Simulation summary

HSE06 run on near-interface dangling-bond defect on a C atom bonded to three Si atoms, in SiO2 on the polar (0001)/(000-1) surfaces of 4H-SiC, 0.9 Å into the 4H-SiC from interface 2, the C face, (000-1), of 4H-SiC against SiO2 (remark: one site in one model) finished: total spin moment in charge state 0 = 1 Bohr magnetons, shortest bond distance from the C atom, to a neighbouring Si, charge state 0 = 1.837 Å, IAO partial charge on C (charge state 0) = -0.82 e, peak single-atom spin from Hirshfeld population analysis, on C, in the 0 charge state = 0.60 Bohr magnetons
HSE06 run on molybdenum vacancy in free-standing single-layer 2H-MoTe2 (remark: may be a broken-symmetry spin state; such sites, shapes and spins missed their lab check) finished: total magnetic moment (spin only) in charge state -1 = 1 Bohr magnetons
HSE06 run on H_i point defect near the interface of a-Al2O3 on a-InGa3Zn2O8, 1.3 Å into the amorphous InGa3Zn2O8 from interface 2, bonded to 1 O at charge +1, bonded to 1 Ga + 1 In at charge -1 (remark: one site in one model) finished: total spin moment in charge state 0 = 1 Bohr magnetons, IAO partial charge on H (charge state 0) = 0.06 e, peak single-atom spin from Hirshfeld population analysis, on H, in the 0 charge state = 0.59 Bohr magnetons
HSE06 run on Au on Pt's site beside a vacancy of Se in free-standing monolayer 1T-PtSe2 (remark: such sites, shapes and spins missed their lab check) finished: total magnetic moment (spin only) in charge state +2 = 1 Bohr magnetons, separation between the Au atom and its closest neighbour, Se, for q = +2 = 2.49 Å, net Bader charge of Au in the +2 charge state = 0.12 e, separation between the Au atom and its closest neighbour, Se, for q = +1 = 2.49 Å, net Bader charge of Au in the +1 charge state = 0.12 e, total magnetic moment (spin only) in charge state 0 = 1 Bohr magnetons
HSE06 run on H_i near the SiO2/Si0.75Ge0.25(110) interface, Si0.75Ge0.25 coherently strained to Si, 8.5 Å into the Si0.75Ge0.25 from interface 2, bonded to 2 Si at charge +1, bonded to 1 Si at charge -1 (remark: one site in one model) finished: total spin moment in charge state +1 = 0.00 Bohr magnetons, shortest bond distance from the H atom, to a neighbouring Si, charge state +1 = 1.595 Å, IAO partial charge on H (charge state +1) = -0.12 e
HSE06 run on interstitial-type H defect near the interface of a monoclinic HfO2(001) layer on non-crystalline SiO2, 3.2 Å into the amorphous SiO2 from interface 2, bonded to 1 O at charge +1, bonded to 1 Si at charge -1 (remark: one site in one model; its depth differs with its charge) finished: total spin moment in charge state +1 = 0.00 Bohr magnetons, shortest bond distance from the H atom, to a neighbouring O, charge state +1 = 0.964 Å, IAO partial charge on H (charge state +1) = 0.44 e
HSE06 run on an N dangling bond (backed by two Si) near the interface of Si3N4 on Si(111), 0.8 Å into the amorphous Si3N4 from interface 1 (remark: one site in one model) finished: total spin moment in charge state -1 = 0.00 Bohr magnetons, shortest bond distance from the N atom, to a neighbouring Si, charge state -1 = 1.647 Å, IAO partial charge on N (charge state -1) = -1.17 e
HSE06 run on near-interfacial V_O in an amorphous SiO2/InGaZnO4 bilayer, both layers amorphous, 5.4 Å into the amorphous InGaZnO4 from interface 1, at a site bonded to 2 Ga + 1 In + 1 Zn (remark: one site in one model) finished: total spin moment in charge state 0 = 0.00 Bohr magnetons, min. Ga-Zn distance across vacancy (charge state 0) = 2.72 Å
HSE06 run on O vacancy with extra SH, near the a-Al2O3/a-InGaZnO4 interface, 0.2 Å into the amorphous InGaZnO4 from interface 1 (remark: one site in one model; the passivant doesn't stay bonded at the defect) finished: total spin moment in charge state +1 = 0.00 Bohr magnetons
HSE06 run on a Si dangling bond (backed by two Si and one Ge) with N in place of the Si near the interface of HfO2/SiO2 on Si0.75Ge0.25(001) strained to Si, 0.5 Å into the Si0.75Ge0.25 from interface 1, the upper (001) face of Si0.75Ge0.25 against SiO2 (remark: one site in one model) finished: total spin moment in charge state -1 = 1 Bohr magnetons, shortest bond distance from the N atom, to a neighbouring Si, charge state -1 = 1.73 Å, IAO partial charge on N (charge state -1) = -1.02 e, peak single-atom spin from Hirshfeld population analysis, on Ge, in the -1 charge state = 0.32 Bohr magnetons
HSE06 run on a Si dangling bond (backed by three N) with Sb in place of the Si near the interface of SiO2 on Si3N4, 6.8 Å into the amorphous Si3N4 from interface 1 (remark: one site in one model; the defect moves or rebonds away from this site) finished: total spin moment in charge state -2 = 0.00 Bohr magnetons, shortest bond distance from the Sb atom, to a neighbouring N, charge state -2 = 2.11 Å, IAO partial charge on Sb (charge state -2) = 0.74 e
HSE06 run on O vacancy with added N near the amorphous Al2O3/amorphous In3GaZn2O8 interface, 0.6 Å into the amorphous In3GaZn2O8 from interface 2 (remark: one site in one model) finished: total spin moment in charge state +2 = 1 Bohr magnetons, shortest bond distance from the N atom, to a neighbouring O, charge state +2 = 1.336 Å, IAO partial charge on N (charge state +2) = -0.34 e, peak single-atom spin from Hirshfeld population analysis, on N, in the +2 charge state = 0.61 Bohr magnetons